## Li2CdSi2Te2Se4 (Fdd2)
r²SCANh results
net magnetic moment μ: 0.00 μ_B/atom

## famatinite-type InGa3P4 (I-42m)
HSE06+D3 results
net magnetic moment μ: 0.00 μ_B/atom

## Sc12Co6Sn (Im-3)
r2SCAN results
net magnetic moment μ: 0.02 μ_B/atom

## V3W2Bi2 (I4/mmm)
r2SCAN results
net magnetic moment μ: 0.00 μ_B/atom

## BaCuAuO4 (C2/c)
HSE06 results
net magnetic moment μ: 0.00 μ_B/atom

## Li2PbTeO6 (R-3)
r²SCAN+rVV10 results
net magnetic moment μ: 0.00 μ_B/atom

## TlPt3O4 (Fm-3m)
r2SCAN results
net magnetic moment μ: 0.00 μ_B/atom

## wurtzite-derived Mg2SbN3 (Cmc21)
r²SCAN+rVV10 results
net magnetic moment μ: 0.00 μ_B/atom

## NiNb6S14 (R3)
r²SCAN+rVV10 results
net magnetic moment μ: 0.00 μ_B/atom

## La10C2O3N5 (C2/m)
r²SCAN+rVV10 results
net magnetic moment μ: 0.00 μ_B/atom

## CuMg5Sn11TaO30 (Cm)
HSE06 results
net magnetic moment μ: 0.00 μ_B/atom

## BeAl2SiN4 (C222_1)
r2SCAN results
net magnetic moment μ: 0.00 μ_B/atom

## PbMg2O4 (P21/c)
r2SCAN results
net magnetic moment μ: 0.00 μ_B/atom

## LiYS2 (Pmmn)
r²SCAN+rVV10 results
net magnetic moment μ: 0.00 μ_B/atom

## rubidium auride (RbAu) (F-43m)
r²SCAN+rVV10 results
net magnetic moment μ: 0.00 μ_B/atom

## Pt2AuAl (Pmma)
r2SCAN results
net magnetic moment μ: 0.00 μ_B/atom